Within LDA, triclinic H2InCl5 (P1) (remark: doubtful) is found to have a harmonic mean of the directional hole effective masses of 2.696 m_0. trigonal V2Sn3SSe9 (P3m1) (constrained to the Ta2Sn3SSe9 lattice) was studied in rev-vdW-DF2, where its density of states within about 0.4 eV of the Fermi energy equals 0.456 states/eV per atom, its spin polarisation of the electronic states near the Fermi level equals 63.13 % and its maximum local spin moment equals 1.302 Bohr magnetons.